Computed values

| Crystal | System | Functional | Remark | Result |
|---|---|---|---|---|
| reaction Ru(PhEt)(chd)* → Ru(PhEt)* + chd* on Ru(10-15) precovered with 5.9 CO per nm² | 1.69 nm² cell, PhEt: ethylbenzene, chd: 1,3-cyclohexadiene | harmonic transition-state theory on RPBE//rev-vdW-DF2 | the barrier may be far too high, as the path may not begin at the reactant's lowest pose; the barrier may be far too high, as the top wasn't joined to the reactant; no saddle, as the path falls straight to the products; may be too fast, as any rise to the separated fragments isn't counted | log10 γ (reaction probability per gas-phase collision with the surface, no blocking by the layer, 300 °C) -14.3 |
| reaction Ir(EtCp)(CO)2* → Ir(EtCp)(CO)* + CO* on Ir(111) precovered with 5.6 CO per nm² | 1.61 nm² cell | harmonic transition-state theory on optB88-vdW//rev-vdW-DF2 | the same calculation in rev-vdW-DF2 missed its lab check on clean surfaces' barriers; any barrier to entering the layer is left out; may be too fast, as any rise to the separated fragments isn't counted | log10 γ (reaction probability per gas-phase collision with the surface, no blocking by the layer, 300 °C) 0.0 |
| reaction WOCl4* → WCl4* + O* on Si-terminated tetragonal WSi2(112) precovered with 3.2 N(CH3)2 per nm² | 1.24 nm² cell | harmonic transition-state theory on optB88-vdW//rev-vdW-DF2 | the same calculation in rev-vdW-DF2 missed its lab check on clean surfaces' barriers; the barrier may be far too high, as the path may not begin at the reactant's lowest pose; the surface itself rearranges; the path may rise further; any barrier to entering the layer is left out; only an estimate, as no saddle converged; may be too fast, as any rise to the separated fragments isn't counted | log10 γ (reaction probability per gas-phase collision with the surface, no blocking by the layer, 300 °C) 0.0 |
| the reaction SiH2Cl2* → SiHCl2* + H* on Si-terminated PtSi(011) (axes b < a < c) precovered with 5.1 F per nm² | 1.58 nm² cell | harmonic transition-state theory on rev-vdW-DF2 | this method missed its lab check on clean surfaces' barriers; any barrier to entering the layer is left out | log10 γ (reaction probability per gas-phase collision with the surface, no blocking by the layer, 300 °C) -5.6 |
| CH3CH2I(a) → C2H5(a) + I(a) on the Rh(111) surface with a preadsorbed fluorine density of 9.9 atoms/nm² | 1.01 nm² cell | harmonic transition-state theory on RPBE//rev-vdW-DF2 | any barrier to entering the layer is left out | log10 γ (reaction probability per gas-phase collision with the surface, no blocking by the layer, 300 °C) -5.2 |
| reaction Co(iPr-amd)2* → Co(CH3CH(CH2)NC(CH3)NCH(CH3)CH3)(iPr-amd)* + H* on Co/Si-terminated CoSi(100) precovered with 0.6 iPr-amd per nm² | 1.56 nm² cell, iPr-amd: N,N'-diisopropylacetamidinate | harmonic transition-state theory on rev-vdW-DF2 | this method missed its lab check on clean surfaces' barriers; the barrier may be far too high, as the path may not begin at the reactant's lowest pose; may be too fast, as any rise to the separated fragments isn't counted | log10 γ (reaction probability per gas-phase collision with the surface, no blocking by the layer, 300 °C) 0.0 |
| TiI4(ads) → TiI3(ads) + I(ads) on Al3Ti(110) (Al termination, Al precoverage 17.1 nm⁻²) | 1.4 nm² cell | harmonic transition-state theory on RPBE//rev-vdW-DF2 | the saddle has no imaginary mode on a rigid slab; may be too fast, as any rise to the separated fragments isn't counted | log10 of the reactive uptake coefficient per gas-surface collision at T = 300 °C -3.6 |
| reaction Cu(P(CH3)3)(acac)* → Cu(acac)* + P(CH3)3* on Al-terminated θ-CuAl2(001) precovered with 15.9 Al per nm² | 1.83 nm² cell, acac: acetylacetonate | harmonic transition-state theory on r2SCAN+rVV10//rev-vdW-DF2 | the same calculation in rev-vdW-DF2 missed its lab check on clean surfaces' barriers; may be too fast, as any rise to the separated fragments isn't counted | log10 of the reactive uptake coefficient per gas-surface collision at T = 300 °C 0.0 |
| surface reaction HCN* → CH* + N* over Si-terminated NbSi2(10-12) with a preadsorbed N density of 2.0 per nm² | 1.53 nm² cell | harmonic transition-state theory on optB88-vdW//rev-vdW-DF2 | the same calculation in rev-vdW-DF2 missed its lab check on clean surfaces' barriers; the surface itself rearranges; the search may have missed a lower arrangement of the layer; any barrier to entering the layer is left out | log10 γ (reaction probability per gas-phase collision with the surface, no blocking by the layer, 300 °C) 0.0 |
| Ni(PF3)4* → Ni(PF3)3* + PF3* step on the Ni-terminated (100) facet of δ-Ni2Si, indexed with b < a < c | - | harmonic transition-state theory on RPBE//rev-vdW-DF2 | the barrier may be too low, as DFT didn't follow the whole path; no saddle, as the path falls straight to the products; a reactant or product has no intact minimum | log10 of the reactive uptake coefficient per gas-surface collision at T = 300 °C -16.0 |
| reaction Mo((CH3)3CN)2Cl2* → Mo((CH3)3CN)2Cl* + Cl* on Mo(110) precovered with 24.0 B per nm² | 1.75 nm² cell | harmonic transition-state theory on rev-vdW-DF2 | this method missed its lab check on clean surfaces' barriers; the barrier may be far too high, as the path may not begin at the reactant's lowest pose; the search may have missed a lower arrangement of the layer; no saddle was found on the path; may be too fast, as any rise to the separated fragments isn't counted | log10 of the reactive uptake coefficient per gas-surface collision at T = 300 °C 0.0 |
| dissociation of Ni(CH2CHCH2)2* into Ni(CH2CHCH2)* and CH2CHCH2* on the Si-terminated NiSi2(111) slab precovered by CH3 at 5.2 per nm² | 1.15 nm² cell | harmonic transition-state theory on RPBE//rev-vdW-DF2 | the barrier may be too high, as the path starts above the reactants' lowest state; the saddle has no imaginary mode on a rigid slab; may be too fast, as any rise to the separated fragments isn't counted | log10 γ (reaction probability per gas-phase collision with the surface, no blocking by the layer, 300 °C) -13.7 |
| SiH4* → SiH3* + H* step on Si-terminated CoSi2(111) at a CH2CHCH2 precoverage of 6.3 nm⁻² | 1.12 nm² cell | harmonic transition-state theory on rev-vdW-DF2 | this method missed its lab check on clean surfaces' barriers; the barrier may be too high, as the path starts above the reactants' lowest state; the surface itself rearranges; the layer rearranges into a higher form than its reference, and a lower one may exist; the search may have missed a lower arrangement of the layer; the barrier may be too low, as DFT didn't follow the whole path | log10 γ (reaction probability per gas-phase collision with the surface, no blocking by the layer, 300 °C) -20.3 |
| SiH3CH3(ads) → SiH2CH3(ads) + H(ads) on TaSi2(10-12) (Si termination, Ta precoverage 17.7 nm⁻²) | 1.53 nm² cell | harmonic transition-state theory on rev-vdW-DF2 | this method missed its lab check on clean surfaces' barriers; the layer has a lower arrangement that the search missed; further bonds break past the saddle | log10 of the reactive uptake coefficient per gas-surface collision at T = 300 °C 0.0 |
| dissociation of SiH3N(CH3)2* into N(CH3)2* and SiH3* on the Si-terminated Mo3Si(110) slab precovered by PF3 at 3.7 per nm² | 1.35 nm² cell | harmonic transition-state theory on optB88-vdW//rev-vdW-DF2 | the same calculation in rev-vdW-DF2 missed its lab check on clean surfaces' barriers; may be too fast, as any rise to the separated fragments isn't counted | log10 γ (reaction probability per gas-phase collision with the surface, no blocking by the layer, 300 °C) -5.4 |
| the reaction MoCl4* → MoCl3* + Cl* on Si-terminated tetragonal MoSi2(112) precovered with 8.1 Cl per nm² | 1.24 nm² cell | harmonic transition-state theory on optB88-vdW//rev-vdW-DF2 | the same calculation in rev-vdW-DF2 missed its lab check on clean surfaces' barriers; the layer has a lower arrangement that the search missed; the surface itself rearranges; may include a further rebuilding of the surface; no saddle, and the path may rise further; may be too fast, as any rise to the separated fragments isn't counted | log10 γ (reaction probability per gas-phase collision with the surface, no blocking by the layer, 300 °C) -19.8 |
| Al(C2H5)2(Cp)* → Al(C2H5)(Cp)* + C2H5* on the Al/Ru-terminated RuAl(110) surface | - | harmonic transition-state theory on rev-vdW-DF2 | this method missed its lab check on barriers | log10 of the reactive uptake coefficient per gas-surface collision at T = 300 °C 0.0 |
| the reaction SiH3N(CH3)2* → N(CH3)2* + SiH3* on Si-terminated MnP-type RhSi(011) (axes b < a < c) precovered with 3.8 CH2CHCH2 per nm² | 1.58 nm² cell | harmonic transition-state theory on RPBE//rev-vdW-DF2 | the layer has a lower arrangement that the search missed; the layer rearranges into a higher form than its reference, and a lower one may exist; any barrier to entering the layer is left out; only an estimate, as no saddle converged; may be too fast, as any rise to the separated fragments isn't counted | log10 γ (reaction probability per gas-phase collision with the surface, no blocking by the layer, 300 °C) -12.7 |
| reaction ScCp2Cl* → Sc(cyclo[CCHCHCHCH])CpCl* + H* on Al/Sc-terminated Al3Sc(111) precovered with 15.3 Al per nm² | 2.03 nm² cell | harmonic transition-state theory on r2SCAN+rVV10//rev-vdW-DF2 | the same calculation in rev-vdW-DF2 missed its lab check on clean surfaces' barriers; the surface itself rearranges; may be too fast, as any rise to the separated fragments isn't counted | log10 of the reactive uptake coefficient per gas-surface collision at T = 300 °C -2.4 |
| the reaction AlI* → Al* + I* on Al/Co-terminated CoAl(110) precovered with 6.6 O per nm² | 0.91 nm² cell | harmonic transition-state theory on optB88-vdW//rev-vdW-DF2 | the same calculation in rev-vdW-DF2 missed its lab check on clean surfaces' barriers; any barrier to entering the layer is left out | log10 γ (reaction probability per gas-phase collision with the surface, no blocking by the layer, 300 °C) 0.0 |